Task: estimate the DFT (PBEsol) result for a sheet of BiSb3S6 (on the lattice of BiSb3Se6).
Answer: mean distance to the nearest neighbour 2.617 Å, height between the outermost atoms 6.314 Å and mean distance from the S site to its first shell of neighbours 2.810 Å

Q: What does DFT (PBEsol) give for cubic LiV2O4 (Fd-3m) (-4.5% uniaxial strain along [001], other dimensions held)?
A: The mean distance to the nearest neighbour is 1.876 Å, the shortest distance from V to its first shell of neighbours is 1.935 Å and the longest distance from V to its first shell of neighbours is 1.949 Å.

Task: estimate the DFT (PBEsol) result for WMoO6 (P21) (+3% uniaxial strain along [010], other dimensions held).
Answer: mean distance to the nearest neighbour 1.787 Å

Task: estimate the DFT (PBEsol) result for half-Heusler LuNiBi (F-43m) (-1.5% biaxial strain in the (001) plane, other dimensions held).
Answer: mean distance to the nearest neighbour 2.703 Å, shortest distance from Lu to its first shell of neighbours 2.703 Å and longest distance from Lu to its first shell of neighbours 2.703 Å

Task: estimate the DFT (PBE) result for rhombohedral AgTiS2 (R3m) (on the lattice of AgZrS2).
Answer: mean distance to the nearest neighbour 2.607 Å and mean distance from the Ti site to its 6 nearest neighbours 2.532 Å

Task: estimate the DFT (PBE) result for a nanosheet of In2Sb2SeS2Te3.
Answer: mean distance to the nearest neighbour 2.777 Å, height between the outermost atoms 7.321 Å, lattice constant a 4.082 Å, lattice constant b 7.138 Å and mean distance from the In site to its 6 nearest neighbours 2.915 Å

Q: What does DFT (PBE) give for tetragonal CoNi2GeAl2 (P4mm) (+2.4% uniaxial strain along [110], other dimensions held)?
A: The mean distance to the nearest neighbour is 2.499 Å, the shortest distance from Ni to its first shell of neighbours is 2.505 Å and the longest distance from Ni to its first shell of neighbours is 2.942 Å.

Q: What does DFT (PBEsol) give for 4H-BaMnO3 (P6_3/mmc) (+3% biaxial strain in the (11-20) plane, other dimensions held) (remark: not the ground state)?
A: The mean distance to the nearest neighbour is 2.109 Å, the shortest distance from Mn to its first shell of neighbours is 1.913 Å and the longest distance from Mn to its first shell of neighbours is 1.984 Å.

Task: estimate the PBE+D3(BJ) result for monoclinic Sn4SeTe7 (Pm) (on the lattice of W4SeTe7).
Answer: mean distance to the nearest neighbour 2.802 Å and mean distance from the Sn site to its 8 nearest neighbours 3.062 Å

Q: What does DFT (PBEsol) give for orthorhombic TiTaRuCo (Pmmm) (on the lattice of TiTaRuAl)?
A: The mean distance to the nearest neighbour is 2.680 Å and the mean distance from the Co site to its 14 nearest neighbours is 2.880 Å.

Task: estimate the DFT (PBE) result for rhombohedral PdAu2In3 (R3m) (+1.5% biaxial strain in the (0001) plane, other dimensions held).
Answer: mean distance to the nearest neighbour 2.782 Å, shortest distance from In to its first shell of neighbours 2.737 Å and longest distance from In to its first shell of neighbours 3.534 Å

Q: What does DFT (PBEsol) give for a nanosheet of P2Se3 (+2% uniaxial strain in its plane, at right angles to a shortest lattice vector, other dimensions held)?
A: The mean distance to the nearest neighbour is 2.291 Å, the height between the outermost atoms is 2.760 Å, the shortest distance from P to its first shell of neighbours is 2.282 Å and the longest distance from P to its first shell of neighbours is 2.327 Å.

Task: estimate the DFT (PBE) result for monoclinic Mg5ZnO6 (P2/m) (+0.75% shear strain between [001] and [100]).
Answer: mean distance to the nearest neighbour 2.121 Å, shortest distance from Mg to its first shell of neighbours 2.109 Å and longest distance from Mg to its first shell of neighbours 2.144 Å

Q: What does r2SCAN meta-GGA give for tetragonal AlPO4 (I-4) (+2% biaxial strain in the (001) plane, other dimensions held)?
A: The mean distance to the nearest neighbour is 1.562 Å, the shortest distance from O to its first shell of neighbours is 1.527 Å and the longest distance from O to its first shell of neighbours is 1.527 Å.

Q: What does DFT (PBE) give for a nanosheet of BiInSe3 (+1.6% biaxial strain in its plane)?
A: The mean distance to the nearest neighbour is 2.837 Å, the height between the outermost atoms is 6.603 Å, the shortest distance from In to its first shell of neighbours is 2.721 Å and the longest distance from In to its first shell of neighbours is 3.006 Å.

Q: What does DFT (PBEsol) give for SiGe (Imm2) (-2.25% biaxial strain in the (100) plane, other dimensions held)?
A: The mean distance to the nearest neighbour is 2.339 Å, the shortest distance from Ge to its first shell of neighbours is 2.363 Å and the longest distance from Ge to its first shell of neighbours is 2.416 Å.